Computed values

## a-SiO2 with OH coverage of 4.1 nm⁻², Xe atom (in FXe; bonded to F, and to O of the surface) of reacted XeF2 (split into FXe (on O) and F (on Si)), adsorption density 0.69 nm⁻²
HSE06 ΔSCF on r2SCAN+rVV10 geometries results
remark: its lab check passed, but had no case like this; one small patch, and a learned potential made the glass; the surface is metastable, as it has a lower form; other products may be lower; less sure, as electrons probably drifted into a level that the hole pulls down
Xe 3d5/2 core-level binding energy (CLBE, from the surface's pre-adsorption vacuum level, aligned to one measured peak): 678.51 eV